- reaction cyclo[CCCHCHCHCH]* → CCHCHCHCHC* on Si-terminated C54-TiSi2(111): rev-vdW-DF2 (remark: not checked against measurements) energy change of the surface reaction, each species adsorbed on its own 0.92 eV